First-principles data

The recoil ejection of HF from the surface of rearranged amorphous SiO2 with free OH, then modified by adding 5.5 HF per nm² (HF with no covalent bonds to the surface and its F 2.78 Å below the highest atom, kicked as a whole along the outward normal with 1.144 eV, 1.45 nm² cell, 0 K, single trajectory) was studied in r²SCAN molecular dynamics (remark: may be off, as the trajectory didn't conserve energy well; a learned potential made the glass), where its gain in potential energy (at 16.3 fs) equals 0.07 eV, its gain in potential energy (at 32.8 fs) equals 0.16 eV, its gain in potential energy (at 49.3 fs) equals 0.22 eV, its gain in potential energy (at 68.8 fs) equals 0.28 eV, its gain in potential energy (at 88.3 fs) equals 0.35 eV and its gain in potential energy (at 109.3 fs) equals 0.41 eV.
The recoil ejection of H from the surface of (100) silicon substrate, originally bare with buckled dimers in a p(2×2) pattern, that has taken up 6.8 × 10¹⁴ HBr/cm² (H atom 1.61 Å below the topmost atom, with 1 H-Si bond to the surface, 4.032 eV recoil along the outward surface normal, 1.18 nm² cell, 0 K, single trajectory) was studied in r²SCAN molecular dynamics, where its gain in potential energy (at 31.17 fs) equals 3.69 eV.
Within r²SCAN molecular dynamics, one impact of a neutral 50 eV Ar atom on α-Al2O3(0001), hydroxylated (bridging OH: 15.3 per nm²) (θ_i = 0°, b = 1.44 Å from H at +0.8 Å and 0.95 Å from O at 0 Å relative to the top, T_slab = 0 K, depth positive below the host's top atom and negative above) (remark: the total energy wasn't well conserved; one trajectory, not a mean) is found to have a gain in potential energy (at 25.1 fs) of 16.50 eV, a gain in potential energy (at 32 fs) of 18.78 eV, a gain in potential energy (at 114.1 fs) of 26.79 eV, a gain in potential energy (at 177.3 fs) of 21.45 eV, a gain in potential energy (at 211.5 fs) of 19.17 eV and a gain in potential energy (at 260.9 fs) of 16.70 eV.
Within r²SCAN molecular dynamics, the recoil ejection of Ga from the surface of reconstructed β-Ga2O3(010) without any termination (one run with a 20.55 eV kick on the Ga atom 0.29 Å under the highest atom, 4-fold Ga-O bonded to the surface, 50° from the outward normal at a random open azimuth, 1.37 nm² surface cell at 0 K) is found to have a gain in potential energy (at 97.96 fs) of 9.47 eV, a gain in potential energy (at 117.53 fs) of 10.00 eV and a gain in potential energy (at 139.33 fs) of 10.54 eV.